Relaxed structures from a DFT study of the reaction NH2* → NH* + H* (decomposition of an adsorbed fragment; the group's H moves to a surface Ge atom that is three or more bonds from its site, and its N atom bonds to a surface Ge atom that is bonded to its site) at the two atoms of one dimer (Ge-NH2 and Ge-H) on otherwise clean Ge(001)-2×1

They can include metastable forms and reference structures, such as a clean host or a free molecule. Learned potentials proposed many of the starting structures, and made any amorphous part.

A slab (Ge112H35N), relaxed in r2SCAN+rVV10 with the first 64 atoms held:
148
Lattice="16.001 0 0 0 16.001 0 0 0 25" pbc="T T F"
H 2 0.829 6
H 6 0.829 6
H 10.001 0.829 6
H 14.001 0.829 6
H 2 3.171 6
H 6 3.171 6
H 10.001 3.171 6
H 14.001 3.171 6
H 2 4.829 6
H 6 4.829 6
H 10.001 4.829 6
H 14.001 4.829 6
H 2 7.171 6
H 6 7.171 6
H 10.001 7.171 6
H 14.001 7.171 6
H 2 8.83 6
H 6 8.83 6
H 10.001 8.83 6
H 14.001 8.83 6
H 2 11.172 6
H 6 11.172 6
H 10.001 11.172 6
H 14.001 11.172 6
H 2 12.83 6
H 6 12.83 6
H 10.001 12.83 6
H 14.001 12.83 6
H 2 15.172 6
H 6 15.172 6
H 10.001 15.172 6
H 14.001 15.172 6
Ge 2 2 7
Ge 6 2 7
Ge 10.001 2 7
Ge 14.001 2 7
Ge 2 6 7
Ge 6 6 7
Ge 10.001 6 7
Ge 14.001 6 7
Ge 2 10.001 7
Ge 6 10.001 7
Ge 10.001 10.001 7
Ge 14.001 10.001 7
Ge 2 14.001 7
Ge 6 14.001 7
Ge 10.001 14.001 7
Ge 14.001 14.001 7
Ge 0 2 8.414
Ge 4 2 8.414
Ge 8.001 2 8.414
Ge 12.001 2 8.414
Ge 0 6 8.414
Ge 4 6 8.414
Ge 8.001 6 8.414
Ge 12.001 6 8.414
Ge 0 10.001 8.414
Ge 4 10.001 8.414
Ge 8.001 10.001 8.414
Ge 12.001 10.001 8.414
Ge 0 14.001 8.414
Ge 4 14.001 8.414
Ge 8.001 14.001 8.414
Ge 12.001 14.001 8.414
Ge 4.014 0 9.827
Ge 7.939 0 9.825
Ge 12.011 -0.001 9.827
Ge 15.937 0 9.823
Ge 4.059 3.999 9.82
Ge 7.987 3.998 9.821
Ge 12.057 4 9.825
Ge 15.982 4.001 9.825
Ge 4.012 8 9.825
Ge 7.952 8 9.822
Ge 12.02 8 9.823
Ge 15.935 8.001 9.825
Ge 4.059 12.002 9.82
Ge 7.988 12.004 9.821
Ge 12.06 12.002 9.824
Ge 15.984 12.001 9.825
Ge 1.967 0.001 11.145
Ge 2.029 4.002 11.142
Ge 10.024 4.008 11.146
Ge 1.967 8.001 11.145
Ge 9.98 7.997 11.146
Ge 2.03 12.002 11.143
Ge 10.027 11.999 11.145
Ge 9.966 -0.001 11.154
Ge 5.974 -0.001 11.332
Ge 13.971 0.001 11.33
Ge 6.028 3.991 11.318
Ge 14.026 4.006 11.332
Ge 5.981 7.996 11.317
Ge 13.973 8.001 11.337
Ge 6.029 12.008 11.319
Ge 14.028 11.997 11.332
Ge 2 2.003 12.532
Ge 10.005 2.006 12.535
Ge 1.998 6 12.535
Ge 10.035 5.998 12.528
Ge 2.001 10.003 12.532
Ge 10.044 10.004 12.514
Ge 2 14.001 12.534
Ge 10.005 13.996 12.543
Ge 6.001 2 12.793
Ge 14.002 2.002 12.788
Ge 5.993 5.993 12.77
Ge 13.985 5.998 12.8
Ge 5.987 10.002 12.767
Ge 13.987 10.004 12.801
Ge 6.003 13.999 12.793
Ge 14.003 14 12.788
Ge 0.087 1.871 14.127
Ge 8.09 1.86 14.132
Ge 3.913 2.129 14.126
Ge 11.919 2.129 14.131
Ge 3.916 5.867 14.127
Ge 11.89 5.909 14.125
Ge 8.091 6.037 14.087
Ge 0.08 6.127 14.124
Ge 0.083 9.87 14.123
Ge 8.099 9.99 14.058
Ge 3.914 10.132 14.128
Ge 11.89 10.097 14.123
Ge 3.915 13.872 14.129
Ge 11.924 13.871 14.136
Ge 0.088 14.126 14.129
Ge 8.088 14.144 14.14
Ge 3.014 0 14.915
Ge 11.02 -0.001 14.917
Ge 0.984 4.002 14.916
Ge 9.042 3.956 14.925
Ge 3.016 7.998 14.909
Ge 0.985 11.996 14.917
Ge 9.049 12.054 14.944
Ge 8.861 8.041 15.347
Ge 11.354 8.003 15.294
Ge 0.624 -0.001 15.74
Ge 8.63 0.005 15.748
Ge 3.378 3.998 15.741
Ge 11.421 4.017 15.733
Ge 0.628 7.998 15.733
Ge 3.379 12.002 15.743
Ge 11.432 11.983 15.742
H 11.798 8.005 16.77
N 8.276 8.246 17.092
H 7.268 8.299 17.172
H 8.602 7.511 17.71

A slab (Ge112H35N), relaxed in r2SCAN+rVV10 with the first 64 atoms held:
148
Lattice="16.001 0 0 0 16.001 0 0 0 25" pbc="T T F"
H 2 0.829 6
H 6 0.829 6
H 10.001 0.829 6
H 14.001 0.829 6
H 2 3.171 6
H 6 3.171 6
H 10.001 3.171 6
H 14.001 3.171 6
H 2 4.829 6
H 6 4.829 6
H 10.001 4.829 6
H 14.001 4.829 6
H 2 7.171 6
H 6 7.171 6
H 10.001 7.171 6
H 14.001 7.171 6
H 2 8.83 6
H 6 8.83 6
H 10.001 8.83 6
H 14.001 8.83 6
H 2 11.172 6
H 6 11.172 6
H 10.001 11.172 6
H 14.001 11.172 6
H 2 12.83 6
H 6 12.83 6
H 10.001 12.83 6
H 14.001 12.83 6
H 2 15.172 6
H 6 15.172 6
H 10.001 15.172 6
H 14.001 15.172 6
Ge 2 2 7
Ge 6 2 7
Ge 10.001 2 7
Ge 14.001 2 7
Ge 2 6 7
Ge 6 6 7
Ge 10.001 6 7
Ge 14.001 6 7
Ge 2 10.001 7
Ge 6 10.001 7
Ge 10.001 10.001 7
Ge 14.001 10.001 7
Ge 2 14.001 7
Ge 6 14.001 7
Ge 10.001 14.001 7
Ge 14.001 14.001 7
Ge 0 2 8.414
Ge 4 2 8.414
Ge 8.001 2 8.414
Ge 12.001 2 8.414
Ge 0 6 8.414
Ge 4 6 8.414
Ge 8.001 6 8.414
Ge 12.001 6 8.414
Ge 0 10.001 8.414
Ge 4 10.001 8.414
Ge 8.001 10.001 8.414
Ge 12.001 10.001 8.414
Ge 0 14.001 8.414
Ge 4 14.001 8.414
Ge 8.001 14.001 8.414
Ge 12.001 14.001 8.414
Ge 4.064 0 9.824
Ge 7.991 0 9.827
Ge 12.061 0 9.826
Ge 15.987 0 9.827
Ge 4.017 4 9.824
Ge 7.942 3.999 9.824
Ge 12.014 3.997 9.821
Ge 15.942 3.999 9.822
Ge 4.066 8 9.826
Ge 7.981 8.001 9.822
Ge 12.05 8.001 9.822
Ge 15.989 8.001 9.825
Ge 4.018 12 9.825
Ge 7.942 12.002 9.825
Ge 12.014 12.003 9.821
Ge 15.942 12.002 9.822
Ge 2.033 0.001 11.145
Ge 1.971 4 11.144
Ge 9.976 4.003 11.144
Ge 2.033 8.001 11.146
Ge 10.02 8.001 11.145
Ge 1.971 12.001 11.144
Ge 9.976 11.997 11.145
Ge 10.035 0 11.155
Ge 6.031 0 11.33
Ge 14.027 0 11.333
Ge 5.973 4.005 11.329
Ge 13.973 3.995 11.321
Ge 6.03 7.999 11.337
Ge 14.021 8.002 11.319
Ge 5.974 11.997 11.331
Ge 13.972 12.008 11.322
Ge 1.999 2.001 12.534
Ge 9.994 2.006 12.541
Ge 2.002 6 12.534
Ge 9.961 5.997 12.516
Ge 2.001 10.002 12.535
Ge 9.962 10.005 12.52
Ge 2 14 12.533
Ge 9.995 13.995 12.538
Ge 5.998 2.002 12.787
Ge 13.999 2.002 12.793
Ge 6.02 5.994 12.799
Ge 14.016 5.998 12.773
Ge 6.018 10.003 12.798
Ge 14.014 10.004 12.774
Ge 6 14 12.789
Ge 13.999 14 12.796
Ge 3.913 1.874 14.128
Ge 11.911 1.864 14.136
Ge 0.087 2.128 14.129
Ge 8.078 2.13 14.136
Ge 0.091 5.868 14.131
Ge 8.115 5.912 14.123
Ge 11.905 6.028 14.065
Ge 3.921 6.128 14.121
Ge 3.921 9.876 14.122
Ge 11.904 9.978 14.071
Ge 0.089 10.131 14.132
Ge 8.113 10.101 14.125
Ge 0.088 13.87 14.129
Ge 8.082 13.868 14.133
Ge 3.913 14.13 14.127
Ge 11.91 14.14 14.137
Ge 0.987 -0.001 14.915
Ge 8.98 -0.001 14.915
Ge 3.016 4.005 14.915
Ge 10.956 3.957 14.938
Ge 0.985 8 14.919
Ge 3.016 12.001 14.915
Ge 10.952 12.049 14.945
Ge 8.673 8.017 15.309
Ge 11.177 8 15.332
Ge 3.377 0.001 15.739
Ge 11.371 0.003 15.747
Ge 0.624 3.997 15.744
Ge 8.575 4.019 15.73
Ge 3.379 8.001 15.73
Ge 0.624 12.002 15.745
Ge 8.567 11.987 15.748
H 11.773 7.998 16.75
N 8.173 8.17 17.091
H 7.192 8.406 17.193
H 8.341 7.323 17.621

A slab (Ge112H35N), relaxed in r2SCAN+rVV10 with the first 64 atoms held:
148
Lattice="16.001 0 0 0 16.001 0 0 0 25" pbc="T T F"
H 2 0.829 6
H 6 0.829 6
H 10.001 0.829 6
H 14.001 0.829 6
H 2 3.171 6
H 6 3.171 6
H 10.001 3.171 6
H 14.001 3.171 6
H 2 4.829 6
H 6 4.829 6
H 10.001 4.829 6
H 14.001 4.829 6
H 2 7.171 6
H 6 7.171 6
H 10.001 7.171 6
H 14.001 7.171 6
H 2 8.83 6
H 6 8.83 6
H 10.001 8.83 6
H 14.001 8.83 6
H 2 11.172 6
H 6 11.172 6
H 10.001 11.172 6
H 14.001 11.172 6
H 2 12.83 6
H 6 12.83 6
H 10.001 12.83 6
H 14.001 12.83 6
H 2 15.172 6
H 6 15.172 6
H 10.001 15.172 6
H 14.001 15.172 6
Ge 2 2 7
Ge 6 2 7
Ge 10.001 2 7
Ge 14.001 2 7
Ge 2 6 7
Ge 6 6 7
Ge 10.001 6 7
Ge 14.001 6 7
Ge 2 10.001 7
Ge 6 10.001 7
Ge 10.001 10.001 7
Ge 14.001 10.001 7
Ge 2 14.001 7
Ge 6 14.001 7
Ge 10.001 14.001 7
Ge 14.001 14.001 7
Ge 0 2 8.414
Ge 4 2 8.414
Ge 8.001 2 8.414
Ge 12.001 2 8.414
Ge 0 6 8.414
Ge 4 6 8.414
Ge 8.001 6 8.414
Ge 12.001 6 8.414
Ge 0 10.001 8.414
Ge 4 10.001 8.414
Ge 8.001 10.001 8.414
Ge 12.001 10.001 8.414
Ge 0 14.001 8.414
Ge 4 14.001 8.414
Ge 8.001 14.001 8.414
Ge 12.001 14.001 8.414
Ge 4.014 -0.001 9.827
Ge 7.938 0 9.825
Ge 12.011 -0.001 9.827
Ge 15.936 0 9.823
Ge 4.059 3.999 9.821
Ge 7.988 3.998 9.821
Ge 12.058 4 9.826
Ge 15.983 4.001 9.825
Ge 4.013 8 9.825
Ge 7.951 8 9.821
Ge 12.021 7.999 9.822
Ge 15.935 8.001 9.825
Ge 4.06 12.002 9.821
Ge 7.989 12.004 9.821
Ge 12.061 12.002 9.824
Ge 15.984 12.001 9.825
Ge 1.967 0.001 11.143
Ge 2.03 4.002 11.142
Ge 10.024 4.008 11.147
Ge 1.967 8.001 11.146
Ge 9.98 7.998 11.145
Ge 2.031 12.003 11.143
Ge 10.028 11.999 11.145
Ge 9.966 -0.001 11.153
Ge 5.973 -0.001 11.332
Ge 13.971 0 11.33
Ge 6.029 3.992 11.319
Ge 14.027 4.006 11.332
Ge 5.981 7.996 11.317
Ge 13.973 8.001 11.337
Ge 6.03 12.008 11.319
Ge 14.029 11.996 11.332
Ge 2 2.002 12.531
Ge 10.007 2.005 12.535
Ge 1.999 6 12.535
Ge 10.037 5.999 12.529
Ge 2.002 10.004 12.532
Ge 10.047 10.004 12.513
Ge 2.002 14.003 12.535
Ge 10.008 13.996 12.544
Ge 6.002 2 12.793
Ge 14.004 2.002 12.789
Ge 5.994 5.993 12.771
Ge 13.986 5.998 12.8
Ge 5.988 10.002 12.767
Ge 13.989 10.004 12.801
Ge 6.004 13.999 12.794
Ge 14.004 14 12.788
Ge 0.089 1.871 14.128
Ge 8.091 1.859 14.132
Ge 3.912 2.128 14.126
Ge 11.92 2.129 14.131
Ge 3.917 5.866 14.127
Ge 11.891 5.91 14.126
Ge 8.092 6.039 14.09
Ge 0.081 6.127 14.124
Ge 0.085 9.87 14.124
Ge 8.101 9.99 14.057
Ge 3.915 10.131 14.128
Ge 11.892 10.097 14.123
Ge 3.916 13.869 14.13
Ge 11.925 13.87 14.138
Ge 0.089 14.127 14.128
Ge 8.089 14.146 14.141
Ge 11.021 -0.002 14.918
Ge 0.984 4.001 14.917
Ge 9.045 3.957 14.92
Ge 3.017 7.997 14.908
Ge 0.986 11.996 14.915
Ge 9.051 12.055 14.941
Ge 3.014 15.999 14.913
Ge 8.865 8.043 15.349
Ge 11.357 8.003 15.294
Ge 8.63 0.005 15.749
Ge 3.378 3.997 15.742
Ge 11.422 4.017 15.733
Ge 0.629 7.998 15.733
Ge 3.38 12.001 15.744
Ge 11.433 11.982 15.744
Ge 0.624 15.999 15.741
H 11.8 8.005 16.771
N 8.292 8.254 17.097
H 7.284 8.284 17.194
H 8.647 7.538 17.72

A slab (Ge112H37N), relaxed in r2SCAN+rVV10 with the first 64 atoms held:
150
Lattice="16.001 0 0 0 16.001 0 0 0 25" pbc="T T F"
H 2 0.829 6
H 6 0.829 6
H 10.001 0.829 6
H 14.001 0.829 6
H 2 3.171 6
H 6 3.171 6
H 10.001 3.171 6
H 14.001 3.171 6
H 2 4.829 6
H 6 4.829 6
H 10.001 4.829 6
H 14.001 4.829 6
H 2 7.171 6
H 6 7.171 6
H 10.001 7.171 6
H 14.001 7.171 6
H 2 8.83 6
H 6 8.83 6
H 10.001 8.83 6
H 14.001 8.83 6
H 2 11.172 6
H 6 11.172 6
H 10.001 11.172 6
H 14.001 11.172 6
H 2 12.83 6
H 6 12.83 6
H 10.001 12.83 6
H 14.001 12.83 6
H 2 15.172 6
H 6 15.172 6
H 10.001 15.172 6
H 14.001 15.172 6
Ge 2 2 7
Ge 6 2 7
Ge 10.001 2 7
Ge 14.001 2 7
Ge 2 6 7
Ge 6 6 7
Ge 10.001 6 7
Ge 14.001 6 7
Ge 2 10.001 7
Ge 6 10.001 7
Ge 10.001 10.001 7
Ge 14.001 10.001 7
Ge 2 14.001 7
Ge 6 14.001 7
Ge 10.001 14.001 7
Ge 14.001 14.001 7
Ge 0 2 8.414
Ge 4 2 8.414
Ge 8.001 2 8.414
Ge 12.001 2 8.414
Ge 0 6 8.414
Ge 4 6 8.414
Ge 8.001 6 8.414
Ge 12.001 6 8.414
Ge 0 10.001 8.414
Ge 4 10.001 8.414
Ge 8.001 10.001 8.414
Ge 12.001 10.001 8.414
Ge 0 14.001 8.414
Ge 4 14.001 8.414
Ge 8.001 14.001 8.414
Ge 12.001 14.001 8.414
Ge 4.019 0 9.828
Ge 7.942 -0.001 9.826
Ge 15.941 -0.001 9.822
Ge 4.058 3.997 9.819
Ge 7.987 4.001 9.824
Ge 12.04 4.002 9.827
Ge 15.988 3.998 9.821
Ge 4.017 8 9.826
Ge 7.951 8.001 9.823
Ge 12.023 8.002 9.818
Ge 15.942 8.002 9.821
Ge 4.056 12.005 9.817
Ge 7.996 12.002 9.829
Ge 12.049 12 9.831
Ge 15.984 12.003 9.824
Ge 12.013 15.997 9.822
Ge 1.97 0.001 11.143
Ge 2.03 3.999 11.145
Ge 1.97 8.001 11.144
Ge 9.987 8 11.139
Ge 2.029 12.003 11.141
Ge 9.975 15.999 11.148
Ge 10.015 4.024 11.17
Ge 10.026 11.972 11.179
Ge 5.977 0.009 11.338
Ge 6.022 3.985 11.317
Ge 14.022 3.996 11.308
Ge 5.981 7.999 11.323
Ge 13.978 8.009 11.325
Ge 6.023 12.015 11.309
Ge 14.025 12.001 11.324
Ge 13.972 15.992 11.322
Ge 1.999 1.999 12.534
Ge 9.964 1.998 12.514
Ge 1.999 6 12.534
Ge 10.006 6.038 12.542
Ge 1.998 10.003 12.531
Ge 1.999 14.001 12.532
Ge 10.001 13.996 12.549
Ge 10.037 9.963 12.56
Ge 6.018 2.002 12.81
Ge 14.013 1.996 12.768
Ge 5.989 5.987 12.766
Ge 14.012 5.988 12.76
Ge 5.982 10.02 12.757
Ge 13.986 10.014 12.788
Ge 5.996 14.002 12.789
Ge 14 13.998 12.793
Ge 0.085 1.866 14.129
Ge 8.126 1.911 14.126
Ge 11.903 2.022 14.063
Ge 3.916 2.131 14.127
Ge 3.915 5.867 14.125
Ge 8.09 5.978 14.059
Ge 11.919 5.992 14.062
Ge 0.081 6.127 14.12
Ge 0.078 9.872 14.115
Ge 8.07 9.993 14.07
Ge 3.912 10.136 14.121
Ge 11.908 10.084 14.136
Ge 3.91 13.873 14.128
Ge 11.919 13.855 14.15
Ge 0.087 14.126 14.128
Ge 8.076 14.154 14.142
Ge 3.013 0.004 14.915
Ge 0.977 3.999 14.913
Ge 3.017 8.001 14.903
Ge 0.983 11.994 14.912
Ge 9.031 12.063 14.94
Ge 10.96 15.952 14.942
Ge 8.728 3.972 15.318
Ge 11.219 4.008 15.328
Ge 11.696 8.004 15.433
Ge 8.362 7.969 15.455
Ge 8.576 0.031 15.745
Ge 3.367 3.999 15.74
Ge 0.622 8.003 15.729
Ge 3.375 12.001 15.74
Ge 11.409 11.972 15.741
Ge 0.62 15.996 15.742
N 10.027 7.881 16.245
H 7.366 8.011 16.628
H 12.685 7.987 16.615
H 8.227 4.016 16.772
H 11.79 3.984 16.756
H 10.028 8.254 17.187

A slab (Ge112H35N), relaxed in r2SCAN+rVV10 with the first 64 atoms held:
148
Lattice="16.001 0 0 0 16.001 0 0 0 25" pbc="T T F"
H 2 0.829 6
H 6 0.829 6
H 10.001 0.829 6
H 14.001 0.829 6
H 2 3.171 6
H 6 3.171 6
H 10.001 3.171 6
H 14.001 3.171 6
H 2 4.829 6
H 6 4.829 6
H 10.001 4.829 6
H 14.001 4.829 6
H 2 7.171 6
H 6 7.171 6
H 10.001 7.171 6
H 14.001 7.171 6
H 2 8.83 6
H 6 8.83 6
H 10.001 8.83 6
H 14.001 8.83 6
H 2 11.172 6
H 6 11.172 6
H 10.001 11.172 6
H 14.001 11.172 6
H 2 12.83 6
H 6 12.83 6
H 10.001 12.83 6
H 14.001 12.83 6
H 2 15.172 6
H 6 15.172 6
H 10.001 15.172 6
H 14.001 15.172 6
Ge 2 2 7
Ge 6 2 7
Ge 10.001 2 7
Ge 14.001 2 7
Ge 2 6 7
Ge 6 6 7
Ge 10.001 6 7
Ge 14.001 6 7
Ge 2 10.001 7
Ge 6 10.001 7
Ge 10.001 10.001 7
Ge 14.001 10.001 7
Ge 2 14.001 7
Ge 6 14.001 7
Ge 10.001 14.001 7
Ge 14.001 14.001 7
Ge 0 2 8.414
Ge 4 2 8.414
Ge 8.001 2 8.414
Ge 12.001 2 8.414
Ge 0 6 8.414
Ge 4 6 8.414
Ge 8.001 6 8.414
Ge 12.001 6 8.414
Ge 0 10.001 8.414
Ge 4 10.001 8.414
Ge 8.001 10.001 8.414
Ge 12.001 10.001 8.414
Ge 0 14.001 8.414
Ge 4 14.001 8.414
Ge 8.001 14.001 8.414
Ge 12.001 14.001 8.414
Ge 4.018 0 9.826
Ge 7.944 0 9.826
Ge 4.058 3.997 9.819
Ge 7.986 4.002 9.826
Ge 12.042 4.003 9.83
Ge 15.987 3.999 9.822
Ge 4.016 8 9.825
Ge 7.951 8 9.827
Ge 12.021 8.001 9.823
Ge 15.942 8.002 9.819
Ge 4.053 12.005 9.814
Ge 7.995 12.001 9.828
Ge 12.051 11.998 9.832
Ge 15.985 12.003 9.822
Ge 12.016 15.999 9.821
Ge 15.943 15.999 9.82
Ge 1.97 0 11.142
Ge 9.978 0.003 11.148
Ge 2.031 4 11.143
Ge 1.97 8.001 11.143
Ge 2.028 12.003 11.141
Ge 10.013 4.023 11.173
Ge 9.981 8.006 11.154
Ge 10.026 11.974 11.178
Ge 5.976 0.006 11.333
Ge 6.021 3.986 11.318
Ge 14.024 3.996 11.314
Ge 5.979 8.002 11.324
Ge 13.98 8.009 11.325
Ge 6.019 12.018 11.303
Ge 14.028 12.002 11.323
Ge 13.976 15.991 11.32
Ge 2.001 1.999 12.532
Ge 9.974 2.006 12.526
Ge 2.002 6.001 12.533
Ge 1.995 10.002 12.53
Ge 1.999 14.001 12.532
Ge 10.001 14 12.541
Ge 10.03 6.033 12.556
Ge 10.046 9.966 12.576
Ge 6.014 1.999 12.804
Ge 14.018 1.992 12.768
Ge 5.988 5.989 12.766
Ge 14.018 5.992 12.763
Ge 5.971 10.026 12.752
Ge 13.992 10.014 12.786
Ge 5.996 14.002 12.785
Ge 14.001 13.998 12.791
Ge 0.089 1.866 14.128
Ge 8.112 1.893 14.124
Ge 11.917 2.013 14.075
Ge 3.917 2.131 14.124
Ge 3.917 5.868 14.123
Ge 8.083 5.95 14.066
Ge 11.935 5.98 14.081
Ge 0.088 6.128 14.122
Ge 0.08 9.871 14.116
Ge 8.047 10.001 14.079
Ge 3.908 10.139 14.119
Ge 11.92 10.079 14.143
Ge 11.918 13.85 14.143
Ge 3.912 13.873 14.127
Ge 0.086 14.127 14.128
Ge 8.08 14.145 14.128
Ge 3.014 0.003 14.912
Ge 0.985 3.999 14.911
Ge 3.021 8.002 14.903
Ge 0.984 11.996 14.912
Ge 9.027 12.054 14.928
Ge 10.959 15.944 14.933
Ge 8.708 3.953 15.334
Ge 11.213 3.996 15.332
Ge 11.705 7.997 15.434
Ge 8.324 7.961 15.469
Ge 8.576 0.013 15.735
Ge 3.377 3.999 15.739
Ge 0.626 8.003 15.732
Ge 3.375 12.003 15.74
Ge 11.404 11.97 15.738
Ge 0.623 15.997 15.741
N 10.015 7.933 16.232
H 12.69 7.989 16.622
H 11.783 3.976 16.76
H 10.027 8.507 17.071

A slab (Ge112H35N), relaxed in r2SCAN+rVV10 with the first 64 atoms held:
148
Lattice="16.001 0 0 0 16.001 0 0 0 25" pbc="T T F"
H 2 0.829 6
H 6 0.829 6
H 10.001 0.829 6
H 14.001 0.829 6
H 2 3.171 6
H 6 3.171 6
H 10.001 3.171 6
H 14.001 3.171 6
H 2 4.829 6
H 6 4.829 6
H 10.001 4.829 6
H 14.001 4.829 6
H 2 7.171 6
H 6 7.171 6
H 10.001 7.171 6
H 14.001 7.171 6
H 2 8.83 6
H 6 8.83 6
H 10.001 8.83 6
H 14.001 8.83 6
H 2 11.172 6
H 6 11.172 6
H 10.001 11.172 6
H 14.001 11.172 6
H 2 12.83 6
H 6 12.83 6
H 10.001 12.83 6
H 14.001 12.83 6
H 2 15.172 6
H 6 15.172 6
H 10.001 15.172 6
H 14.001 15.172 6
Ge 2 2 7
Ge 6 2 7
Ge 10.001 2 7
Ge 14.001 2 7
Ge 2 6 7
Ge 6 6 7
Ge 10.001 6 7
Ge 14.001 6 7
Ge 2 10.001 7
Ge 6 10.001 7
Ge 10.001 10.001 7
Ge 14.001 10.001 7
Ge 2 14.001 7
Ge 6 14.001 7
Ge 10.001 14.001 7
Ge 14.001 14.001 7
Ge 0 2 8.414
Ge 4 2 8.414
Ge 8.001 2 8.414
Ge 12.001 2 8.414
Ge 0 6 8.414
Ge 4 6 8.414
Ge 8.001 6 8.414
Ge 12.001 6 8.414
Ge 0 10.001 8.414
Ge 4 10.001 8.414
Ge 8.001 10.001 8.414
Ge 12.001 10.001 8.414
Ge 0 14.001 8.414
Ge 4 14.001 8.414
Ge 8.001 14.001 8.414
Ge 12.001 14.001 8.414
Ge 4.019 0.002 9.832
Ge 7.944 0 9.83
Ge 15.935 0 9.825
Ge 4.059 3.997 9.818
Ge 7.996 4 9.828
Ge 12.054 4.003 9.83
Ge 15.986 3.999 9.823
Ge 4.013 7.999 9.823
Ge 7.957 8 9.821
Ge 12.03 8.001 9.818
Ge 15.941 7.999 9.821
Ge 4.043 12.009 9.809
Ge 7.991 11.998 9.827
Ge 12.047 11.994 9.834
Ge 15.986 12.006 9.814
Ge 12.011 15.997 9.828
Ge 1.967 0.005 11.144
Ge 2.032 3.999 11.142
Ge 1.97 7.999 11.145
Ge 9.992 7.98 11.141
Ge 2.022 12.008 11.141
Ge 9.974 0.003 11.16
Ge 10.027 3.992 11.172
Ge 10.017 11.968 11.187
Ge 5.98 0.023 11.342
Ge 13.968 0.008 11.331
Ge 6.025 3.98 11.313
Ge 14.03 3.993 11.322
Ge 5.985 7.998 11.312
Ge 13.98 7.993 11.331
Ge 6.009 12.04 11.291
Ge 14.032 12.018 11.311
Ge 2 2.003 12.538
Ge 2 5.999 12.535
Ge 10.071 6.014 12.544
Ge 1.99 10.005 12.523
Ge 1.997 14.004 12.532
Ge 10.009 13.989 12.55
Ge 9.979 1.989 12.556
Ge 10.062 9.935 12.571
Ge 5.921 10.038 12.713
Ge 6.034 2.012 12.827
Ge 13.979 2.002 12.797
Ge 5.983 5.988 12.754
Ge 13.986 5.981 12.784
Ge 14.017 10.025 12.751
Ge 5.991 14.014 12.79
Ge 14.001 14.006 12.787
Ge 8.101 5.837 14.031
Ge 7.994 10.144 14.03
Ge 0.075 1.873 14.123
Ge 3.921 2.14 14.128
Ge 11.899 2.165 14.142
Ge 11.915 5.838 14.142
Ge 3.918 5.863 14.129
Ge 0.078 6.122 14.115
Ge 0.082 9.877 14.113
Ge 3.89 10.145 14.123
Ge 11.965 10.078 14.117
Ge 3.906 13.884 14.129
Ge 11.92 13.9 14.143
Ge 0.083 14.136 14.128
Ge 8.073 14.215 14.141
Ge 8.138 1.962 14.153
Ge 3.01 0.016 14.914
Ge 11.001 0.034 14.915
Ge 0.98 3.998 14.915
Ge 3.016 7.998 14.898
Ge 0.979 12.005 14.911
Ge 9.082 12.153 14.941
Ge 8.567 8.01 15.004
Ge 8.884 3.954 15.406
Ge 11.81 7.959 15.36
Ge 0.62 0.007 15.738
Ge 8.617 0.065 15.739
Ge 3.373 3.999 15.748
Ge 0.622 8 15.722
Ge 3.372 12.013 15.745
Ge 11.456 11.979 15.711
Ge 11.424 4.005 15.811
N 10.034 8.149 16.057
H 10.012 9.053 16.528
H 12.702 7.975 16.619
H 8.105 4.038 16.737
